Formula  Case  Functional  Remark  Shortest Cl(adsorbate)-Zn(surface) bond length [Å]  Shortest B(adsorbate)-O(surface) bond length [Å]  Largest change in d(B–Cl) from the free to the adsorbed molecule [Å]
BCl₃ on the unpassivated (101̄0) face of wurtzite ZnO  coverage 0.75 per nm², intact  r²SCAN+rVV10  at best metastable, as a reacted form is lower in r2SCAN+rVV10  2.40  1.41  0.258